Calculated properties

| Crystal | System | Method | Remark | Initial-state Zn 1s binding-energy shift (relative to its element's mean in the defect-free film) [eV] | Initial-state Zn 1s binding-energy shift (relative to the same atom without the defect) [eV] |
|---|---|---|---|---|---|
| InGaZnO$_4$ with an amorphous structure | Zn atom (bonded to 3 O and 1 H; to 4 O without the defect; 1.75 Å from the defect) at interstitial H (charge -1; as H on metal; nearest metals Ga at 1.6 Å, Zn at 1.7 Å, In at 2.9 Å, Zn at 3.0 Å and Zn at 3.5 Å) | r2SCAN meta-GGA | not checked against measurements; a learned potential made the glass; usually not the lowest form at this charge; includes a lasting rearrangement of the glass; without the cell's charged background, about 0.2 eV higher per unit of positive charge; with the core hole its sign may differ | 0.42 | 0.64 |
| amorphous In-Ga-Zn-O (In:Ga:Zn = 1:1:2) | Zn atom (bonded to 4 O; 3.62 Å from the defect) at interstitial H (charge -1; as H on metal; nearest metals Zn at 1.8 Å, In at 1.9 Å, Zn at 2.9 Å, Ga at 3.0 Å and Zn at 3.2 Å) | r2SCAN meta-GGA | not checked against measurements; a learned potential made the glass; usually not the lowest form at this charge; without the cell's charged background, about 0.2 eV higher per unit of positive charge; with the core hole its sign may differ | 0.10 | 0.01 |
| amorphous gallium zinc oxide with an atomic Ga:Zn ratio of 1:1 | Zn atom (bonded to 5 O; to 4 O without the defect; 2.50 Å from the defect) at interstitial H (charge -1; as a hydroxyl; nearest metals Ga at 2.3 Å, Zn at 2.5 Å, Zn at 2.8 Å, Zn at 2.9 Å and Zn at 3.0 Å) | r2SCAN meta-GGA | not checked against measurements; a learned potential made the glass; metals trap two of the electrons, and in HSE06 such forms are almost never as stable as charge +1; includes a lasting rearrangement of the glass; without the cell's charged background, about 0.2 eV higher per unit of positive charge; with the core hole its sign may differ | -0.13 | 0.02 |
| amorphous indium zinc oxide with an atomic In:Zn ratio of 1:3 | Zn atom (bonded to 4 O; 3.15 Å from the defect) at interstitial H (charge -1; as a hydroxyl; nearest metals Zn at 2.3 Å, Zn at 2.5 Å, Zn at 2.6 Å, In at 2.7 Å and Zn at 3.0 Å) | r2SCAN meta-GGA | not checked against measurements; a learned potential made the glass; it may ionize in a larger cell; metals trap two of the electrons, and in HSE06 such forms are almost never as stable as charge +1; without the cell's charged background, about 0.2 eV higher per unit of positive charge; with the core hole its sign may differ | -0.22 | -0.20 |
| amorphous In-Ga-Zn-O (In:Ga:Zn = 3:1:1) | Zn atom (bonded to 3 O and 1 H; to 4 O without the defect; 1.75 Å from the defect) at interstitial H (charge -1; as H on metal; nearest metals Zn at 1.6 Å, Zn at 1.7 Å, In at 2.6 Å, In at 2.7 Å and In at 3.5 Å) | r2SCAN meta-GGA | not checked against measurements; a learned potential made the glass; usually not the lowest form at this charge; includes a lasting rearrangement of the glass; without the cell's charged background, about 0.2 eV higher per unit of positive charge; with the core hole its sign may differ | 0.20 | 0.25 |
| amorphous In-Ga-Zn-O (In:Ga:Zn = 2:1:3) | Zn atom (bonded to 4 O; 3.36 Å from the defect) at interstitial H (charge -1; as H on metal; nearest metals In at 1.7 Å, Ga at 2.6 Å, Zn at 2.7 Å, Ga at 2.8 Å and Zn at 3.1 Å) | r2SCAN meta-GGA | not checked against measurements; a learned potential made the glass; usually not the lowest form at this charge; includes a lasting rearrangement of the glass; without the cell's charged background, about 0.2 eV higher per unit of positive charge; with the core hole its sign may differ | 0.15 | 0.03 |
| amorphous In-Ga-Zn oxide (In:Ga:Zn = 1:3:6) | Zn atom (bonded to 4 O; 2.61 Å from the defect) at an O vacancy (charge +2; the missing O was bonded to 4 Zn; nearest metals Zn at 2.2 Å, Zn at 2.3 Å, Zn at 2.5 Å, Zn at 2.6 Å and Zn at 2.7 Å) | r2SCAN meta-GGA | not checked against measurements; a learned potential made the glass; without the cell's charged background, about 0.2 eV higher per unit of positive charge; with the core hole its sign may differ | 0.64 | 0.83 |
| amorphous In-Zn oxide (In:Zn = 1:1) | Zn atom (bonded to 4 O; 3.52 Å from the defect) at interstitial H (charge +1; as a hydroxyl; nearest metals In at 2.3 Å, Zn at 2.5 Å, In at 2.6 Å, In at 2.6 Å and In at 2.9 Å) | r2SCAN meta-GGA | not checked against measurements; a learned potential made the glass; without the cell's charged background, about 0.2 eV higher per unit of positive charge; with the core hole its sign may differ | 0.00 | -0.01 |
| amorphous In-Ga-Zn oxide (In:Ga:Zn = 2:1:1) | Zn atom (bonded to 4 O; 3.49 Å from the defect) at an O vacancy holding one H (charge +1; as H on metal; the missing O was bonded to 2 In and 2 Zn; nearest metals Zn at 1.8 Å, Zn at 2.0 Å, In at 2.3 Å, In at 2.6 Å and Ga at 3.4 Å) | r2SCAN meta-GGA | not checked against measurements; a learned potential made the glass; without the cell's charged background, about 0.2 eV higher per unit of positive charge; with the core hole its sign may differ | -0.27 | -0.01 |
| amorphous indium zinc oxide with an atomic In:Zn ratio of 1:5 | Zn atom (bonded to 4 O; 2.54 Å from the defect) at interstitial H (charge +1; as a hydroxyl; nearest metals Zn at 2.3 Å, Zn at 2.4 Å, Zn at 2.4 Å, Zn at 2.5 Å and Zn at 2.9 Å) | r2SCAN meta-GGA | not checked against measurements; a learned potential made the glass; includes a lasting rearrangement of the glass; without the cell's charged background, about 0.2 eV higher per unit of positive charge; with the core hole its sign may differ | 0.08 | -0.17 |
| amorphous In-Ga-Zn-O (In:Ga:Zn = 1:1:4) | Zn atom (bonded to 5 O; 3.20 Å from the defect) at an O vacancy (charge 0; the missing O was bonded to 4 Zn; nearest metals Zn at 1.5 Å, Zn at 1.8 Å, Zn at 1.9 Å, Zn at 3.2 Å and Zn at 3.3 Å) | r2SCAN meta-GGA | not checked against measurements; a learned potential made the glass; with the core hole its sign may differ | -0.52 | -0.07 |
| amorphous In-Ga-Zn-O (In:Ga:Zn = 5:1:6) | Zn atom (bonded to 4 O; 2.92 Å from the defect) at an O vacancy (charge 0; the missing O was bonded to 1 In, 1 Ga and 2 Zn; nearest metals Ga at 1.7 Å, In at 1.8 Å, Zn at 1.9 Å, Zn at 2.8 Å and Zn at 2.9 Å) | r2SCAN meta-GGA | not checked against measurements; a learned potential made the glass; with the core hole its sign may differ | 0.06 | 0.20 |
| amorphous In-Ga-Zn-O (In:Ga:Zn = 5:1:3) | Zn atom (bonded to 4 O; 3.27 Å from the defect) at an O vacancy (charge 0; the missing O was bonded to 2 In and 1 Zn; nearest metals In at 1.4 Å, In at 2.1 Å, Zn at 2.2 Å, In at 3.2 Å and Zn at 3.3 Å) | r2SCAN meta-GGA | not checked against measurements; a learned potential made the glass; with the core hole its sign may differ | 0.25 | 0.06 |
| amorphous gallium zinc oxide with an atomic Ga:Zn ratio of 1:5 | Zn atom (bonded to 4 O; 3.87 Å from the defect) at interstitial H (charge -1; as a hydroxyl; nearest metals Zn at 2.4 Å, Zn at 2.4 Å, Zn at 2.4 Å, Ga at 2.9 Å and Zn at 2.9 Å) | r2SCAN meta-GGA | not checked against measurements; a learned potential made the glass; metals trap two of the electrons, and in HSE06 such forms are almost never as stable as charge +1; without the cell's charged background, about 0.2 eV higher per unit of positive charge; with the core hole its sign may differ | 0.69 | 0.09 |